{"formula": "CsCl-type LaZn", "sg": "Pm-3m", "xc": "DFT-PBE", "shear modulus [GPa]": 26, "Young's modulus (Y) [GPa]": 66}
{"formula": "cubic MgHfPt2", "sg": "Fm-3m, #225", "xc": "DFT-r2SCAN", "shear modulus [GPa]": 43, "Young's modulus (Y) [GPa]": 119}
{"formula": "rock-salt sodium chloride", "xc": "DFT-r2SCAN", "shear modulus [GPa]": 17.1, "Young's modulus (Y) [GPa]": 43, "experiment": "shear modulus 15 GPa (halite), Young's modulus 40 GPa (polycrystal, hot forged)"}
{"formula": "tetragonal Li2SrGeTe4", "sg": "I-42m, #121", "xc": "r2SCAN+rVV10", "shear modulus [GPa]": 15, "Young's modulus (Y) [GPa]": 39}
{"formula": "cubic TcMnGa2", "sg": "Fm-3m, #225", "xc": "DFT-r2SCAN", "shear modulus [GPa]": 62, "Young's modulus (Y) [GPa]": 164}
{"formula": "Fe4Ni5Ge3", "sg": "Imm2", "xc": "DFT-r2SCAN", "shear modulus [GPa]": 44.7, "Young's modulus (Y) [GPa]": 124}
{"formula": "triclinic Cu3TiO4", "sg": "P-1, #2", "xc": "DFT-r2SCAN", "shear modulus [GPa]": 36, "Young's modulus (Y) [GPa]": 97}
{"formula": "Pd5PbTe2", "sg": "I4/mmm", "xc": "DFT-r2SCAN", "shear modulus [GPa]": 25, "Young's modulus (Y) [GPa]": 60}
{"formula": "triclinic ZnMo3S4", "sg": "P1, #1", "xc": "DFT-r2SCAN", "shear modulus [GPa]": 45, "Young's modulus (Y) [GPa]": 116}
{"formula": "tetragonal CeGeO4 (cerium(IV) germanate)", "sg": "I41/a, #88", "xc": "r2SCAN+U", "shear modulus [GPa]": 67, "Young's modulus (Y) [GPa]": 179}
{"formula": "hexagonal LiScPb", "sg": "P63/mmc, #194", "xc": "DFT-r2SCAN", "shear modulus [GPa]": 47, "Young's modulus (Y) [GPa]": 111}
{"formula": "NaCuCl2", "sg": "R-3m", "xc": "DFT-PBE", "shear modulus [GPa]": 3.4, "Young's modulus (Y) [GPa]": 9}